Computed values

| formula | space group | theory | remark | energy of formation [eV per atom] |
|---|---|---|---|---|
| Zn3Sn5O8 | P4mm, no. 99 | PBEsol+D3 | doubtful: it includes the strain energy of another functional's geometry | -1.3 |
| V2SeP | P-6m2 | DFT-PBEsol | - | -0.8 |